First-principles data

VLiF6 in P21, No. 4 by r2SCAN+U+rVV10 => compression modulus 19 GPa
aluminum molybdate in Ia-3d, No. 230 by r2SCAN+U+rVV10 => compression modulus 70 GPa
Y4Al2O9 in P21/c by r²SCAN => compression modulus 143 GPa
CoCuO2 in P42/mmc, No. 131 by r2SCAN+U => compression modulus 150 GPa
Sr2PtO2H2S2 in C2/m, No. 12 by r²SCAN => compression modulus 44 GPa
Ru2Ba5O9I2 in R-3m, No. 166 by r2SCAN+rVV10 => compression modulus 47 GPa
Ca2GaPN4 in I-4 by r²SCAN => compression modulus 135 GPa
AsS3 in P4132, No. 213 by r2SCAN+rVV10 => compression modulus 5 GPa
Ni3CaLi2O8 in P4332, No. 212 by r²SCAN => compression modulus 116 GPa
SiOTe in P21/c, No. 14 by r2SCAN+rVV10 => compression modulus 14 GPa
DyNaS2 in R-3m, No. 166 by r2SCAN+rVV10 => compression modulus 53 GPa
ZrMg2Te4 in Cmmm, No. 65 by r2SCAN+rVV10 => compression modulus 39 GPa